LaZnSi (space group I-4m2), (100) facet, 8.5 Å thin film by LDA (remark: doubtful: the k-points may have missed a band edge, or a crossing of bands) => EA 3.49 eV
NaLi4NBr2 (space group R-3m), neutral Na vacancy (V(Na)), 32 atoms per supercell by HSE06 (remark: doubtful) => total magnetization of the cell 0.000 Bohr magnetons, largest single-site spin moment (m_max) 0.000 Bohr magnetons
Al3B2As5 (space group I-4m2), (100) facet, 3.7 Å thin film by HSE06 => VBM depth below vacuum 5.60 eV
M-type GdTaO4 (space group C2/c), P substituting for O (3-fold site), 1 in 16 by r2SCAN (remark: doubtful: it includes the strain energy of another functional's geometry) => ΔE_sub 7.64 eV
Ba4SSe3 (space group R-3m) by PET-MAD-S 1.6 (machine-learned potential) (remark: without LO-TO splitting) => highest optical phonon frequency at Γ 218 cm-1
Sn2GeZnO4 (space group Pm) by HSE06 => calculated band gap Eg 1.26 eV
Ca3NSb (space group P63/mmc), Sn atom occupying a Sb lattice site (Sn(Sb)), on 1 of 6 sublattice sites by MS2 (remark: doubtful) => total magnetization of the cell 0.000 Bohr magnetons, largest single-site spin moment (m_max) 0.000 Bohr magnetons
ScGeTe (space group P4/nmm) by HSEsol => density of states N(E) averaged over approximately EF ± 0.2 eV 0.373 states/eV per atom
Ta3W12Mo (space group C2/m), Bi atom occupying a W lattice site (Bi(W)) (site 5 of 6), on 1 of 36 sublattice sites by r2SCAN (remark: doubtful) => ΔE_sub 3.37 eV
Ga4TeS3 (space group Cm), ultrathin sheet, thickness of 2 layers by HSE06+D3 => calculated band gap Eg 1.98 eV
Pd6Cu2Ge (space group C2/m), (100) surface, 8.0 Å film by r²SCAN+SOC (remark: doubtful) => density of states N(E) averaged over approximately EF ± 0.2 eV 0.569 states/eV per atom
SrMg2Ag, (001) film, about 13 Å thick by HSE06 (remark: doubtful) => density of states N(E) averaged over approximately EF ± 0.2 eV 0.448 states/eV per atom
FeSi-type RuSi (space group P213), V substituting for Ru, 1 in 16 by LDA (remark: doubtful) => total magnetization of the cell 0.485 Bohr magnetons, largest single-site spin moment (m_max) 0.265 Bohr magnetons
LaPdCd (space group P-62m), (10-10) surface, 13.2 Å film by r²SCAN+D3(BJ)-ATM+SOC => surface energy σ 1.30 J m⁻²
YNiAl5 (space group P4/mmm) by PET-OMat-S (machine-learned potential) => E_f -0.46 eV per atom
Ta2RuPt (space group I4/mmm) by PBEsol => density of states N(E) averaged over approximately EF ± 0.4 eV 0.722 states/eV per atom